Calculated properties

Within HSE06, Au_Mg in ordered Mg0.125Zn0.875Se (F-43m, cubic) (an ordered alloy) is found to have a r_min(Au–Se), charge state q = +1 of 2.50 angstrom, an off-centre displacement of the Au atom at charge +1 of 0.14 angstrom, a r_min(Au–Se), charge state q = 0 of 2.52 angstrom, an off-centre displacement of the Au atom at charge 0 of 0.07 angstrom, a r_min(Au–Se), charge state q = -1 of 2.52 angstrom and an off-centre displacement of the Au atom at charge -1 of 0.09 angstrom.